Computed values

HSE06 on r²SCAN geometries run on Si-doped BP (F-43m, 6.25% of P sites substituted, 2.7×10²¹ cm⁻³), neutral dopants in a periodic supercell, undoped r2SCAN lattice parameters, without SOC (remark: not checked against measurements) finished: root-mean-square matrix element for hole scattering by dopants, multiplied by the cell volume, at wavevector transfer 0.98 Å⁻¹ and 0.48 eV from the band edge = 89 eV Å³